Simulation summary

We ran r2SCAN+rVV10 on Ti-doped wurtzite Al₀.₇₅Sc₀.₂₅N with Ti on 12.5% of cation sites and charge-compensating vacancies on 4.17% of cation sites (stress-free, one quasi-random Al28Sc12Ti6N48 cell, uniform polarization reversal through the layered hexagonal structure) and found that its average relative displacement of anions and cations on polarization reversal is 0.844 Å and its Z* of an anion averaged over its travel is -3.07 e.

When (Ca, Hf)-codoped w-Al₀.₇₅Sc₀.₂₅N with Ca on 2.08% and Hf on 2.08% of cation sites (stress-free, one quasi-random Al34Sc12HfCaN48 cell, uniform polarization reversal through the layered hexagonal structure) is calculated with r2SCAN+rVV10, the average relative displacement of anions and cations on polarization reversal is 1.088 Å and the Z* of an anion averaged over its travel is -3.00 e.

We ran r2SCAN+rVV10 on ZrO₂ (polar orthorhombic Pca2₁) doped with Ba on 9.38% of the cation sublattice and charge-balanced by vacancies on 4.69% of O sites (stress-free, one quasi-random Zr29Ba3O61 cell, uniform polarization reversal with oxygen crossing the cation planes, through Pbcm) (remark: the polar phase is strongly distorted; includes an atom's hop to another site) and found that its average relative displacement of anions and cations on polarization reversal is 0.769 Å and its Z* of an anion averaged over its travel is -2.00 e.

We ran r2SCAN+rVV10 on the polar Pca2₁ phase of HfO₂ with 6.25 cat.% Y and F on 3.12% of anion sites (stress-free, one quasi-random Hf30Y2O62F2 cell, uniform polarization reversal with oxygen crossing the cation planes, through Pbcm) and found that its average relative displacement of anions and cations on polarization reversal is 0.702 Å and its Z* of an anion averaged over its travel is -1.97 e.